Relaxed structures from a DFT study of the gas-phase protolysis SiBr2(NH2)2 + NH3 → SiBr(NH2)3 + HBr

They can include metastable forms and fragments. Learned potentials proposed many of the starting structures.

A free molecule (2 Br, 4 H, 2 N and 1 Si atoms, singlet), relaxed in ωB97X-D3(BJ):
9
pbc="F F F"
N 0.689 0.127 1.309
H 0.468 -0.2 2.236
H 1.34 0.897 1.31
Si -0.428 -0.037 0.05
N 0.387 -0.033 -1.433
H -0.092 0.232 -2.279
H 1.142 -0.681 -1.596
Br -1.942 1.571 -0.142
Br -1.563 -1.876 0.546

The reactants' complex (2 Br, 7 H, 3 N and 1 Si atoms, singlet), relaxed in ωB97X-D3(BJ):
13
pbc="F F F"
N 1.685 0.44 0.56
H 2.38 -0.256 0.775
H 2.014 1.392 0.546
Si 0.234 0.011 -0.203
N -0.302 -0.313 -1.777
H -0.147 -1.214 -2.198
H -0.508 0.436 -2.417
Br -0.426 2.323 -0.385
Br 0.633 -2.329 0.213
N -1.2 -0.119 1.056
H -1.285 -1.075 1.4
H -1.016 0.523 1.826
H -2.061 0.181 0.604
